At the PBEsol+DMFT level, bcc Fe (Im-3m) (-2.4% uniaxial strain along [111], other dimensions held) shows a max. long-lived d moment (PM state) of 1.563 Bohr magnetons and a max. d-shell μ_inst of 2.232 Bohr magnetons.
According to PBEsol+DMFT, Nb3Fe8Zn (P3m1) (remark: not the ground state) has a max. long-lived d moment (PM state) of 0.649 Bohr magnetons, a max. d-shell μ_inst of 1.888 Bohr magnetons and a quasiparticle mass renormalization of 1.718.
At the PBEsol+DMFT level, super-tetragonal BiFeO3 shows a max. long-lived d moment (PM state) of 4.663 Bohr magnetons and a max. d-shell μ_inst of 4.694 Bohr magnetons.
At the PBEsol+DMFT level, ScNiO3 (R-3c) shows a max. long-lived d moment (PM state) of 0.636 Bohr magnetons, a max. d-shell μ_inst of 1.366 Bohr magnetons and a quasiparticle mass renormalization of 2.712.